First-principles data

Q: What does DFT-PBEsol give for Ga4AlAs5 (I-4)?
A: The CBM effective mass is 0.04 m_0.

Task: estimate the DFT-PBEsol result for ordered MgGe₀.₅Si₀.₅N₂ (Pc).
Answer: volume 11.2 Å^3/atom

Task: estimate the DFT (LDA) result for F₈GePb (C2/m) (remark: doubtful).
Answer: hole eff. mass (directional harmonic avg.) 6.195 m_0

Q: What does DFT-PBE give for Nb₂O₈RuW (Cmm2)?
A: The volume is 11.5 Å^3/atom.